Simulation summary

At the DFT (PBEsol) level, orthorhombic Nb-Cu-Ni compound NbCuNi [Imma] (superlattice with 1/1 periodicity) shows a mean distance from Ni to its 6 nearest neighbours of 2.399 Å.